DFT results

Compound, Space group, Method, V/N [Å³ per atom]
MoSn2, "P6_222, #180", PET-OMAD-S (machine-learned potential), 19.1